PBEsol run on GaCdNi in Amm2 finished: bulk modulus = 103 GPa
r²SCAN run on Mo2Ta in Fd-3m finished: electron-phonon coupling constant λ = 1.222, electrons' mean free path at 300 K = 1.657 nm
r²SCAN+rVV10+SOC run on In2HfN2 in R-3m finished: formation energy = -0.8 eV per atom
PBEsol run on NbCaO3 in R-3c finished: formation energy = -2.9 eV per atom
r²SCAN run on AuNiCa in Imma finished: volume = 18 Å³ per atom
r²SCAN+D3(BJ) run on ordered Hf0.5Zr0.5S1.5Te0.5 in P3m1, +1.5% equibiaxial strain in (0001) finished: lowest optical phonon at the zone centre (negative if imaginary) = 24.45 cm⁻¹
optB86b-vdW+U run on SnCoLa3 in Pm-3m finished: density of states within about 0.2 eV of the Fermi level = 0.781 states/eV per atom
PET-OMat-S (machine-learned potential) run on YCaTeSe in R3m finished: volume = 28 Å³ per atom